LAK on r2SCAN geometries gives an O atom (bonded to 3 Ga; 3.45 Å from the defect) at an O vacancy holding one H (charge +1; as H on metal; the missing O was bonded to 3 Ga; nearest metals Ga at 1.9 Å, Ga at 2.2 Å, Ga at 2.3 Å, Ga at 3.3 Å and Ga at 3.7 Å) in Ga2O3 in the amorphous phase (remark: such values missed their lab check; a learned potential made the glass) a ¹⁷O quadrupole coupling C_Q (eQV_zz/h) of 6.06 MHz.

rev-vdW-DF2//r2SCAN+rVV10 predicts that the reaction [C4H10O3P]H* + HfCl4 → [C4H10O3P]HfCl3* + HCl at a full inhibitor layer of butylphosphonic acid (bound by BuPO3H2 → PC4H10O3* + ½ H2; 5.7 per nm²), less one molecule per cell, on bare Ru(0001) (1.57 nm² cell) (remark: not checked against measurements; the reference layer relaxed to a lower form) has a reaction energy from the separated reactants to the adsorbed products of -1.53 eV and a reaction energy between isolated reactants and isolated products of -1.15 eV.

transition-state theory on RPBE//r2SCAN+rVV10 gives the etch step (*O)3Si(OCH3) + H2O(g) → (*O)3Si(OH) + CH3OH(g) (H2O replacing OCH3) on α-cristobalite SiO2(101) at a single-silanol coverage of 4.9 groups/nm² (1.63 nm² surface cell) (remark: r2SCAN+rVV10 missed its lab check on barriers) a log10 of the reaction rate per free site in s⁻¹ from the gas phase at 1 Torr and 25 °C of -22.6, a log10 of the reaction rate per free site in s⁻¹ from the gas phase at 1 Torr and 250 °C of -12.3, a log10 of the reaction rate per free site in s⁻¹ from the gas phase at 1 Torr and 600 °C of -6.7, a log₁₀ of the surface reaction rate constant k (s⁻¹) from the adsorbed state at 25 °C of -16.6, a log₁₀ of the surface reaction rate constant k (s⁻¹) from the adsorbed state at 250 °C of -4.3 and a log₁₀ of the surface reaction rate constant k (s⁻¹) from the adsorbed state at 600 °C of 2.3.

PBE0-D3(BJ)//ωB97X-D3(BJ) gives the gas-phase ion-pair formation e⁻ + AlMe2(OtBu) → AlMe(OtBu)⁺ + CH3⁻ + e⁻ (remark: not checked against measurements) a thermochemical threshold at 0 K of 9.71 eV.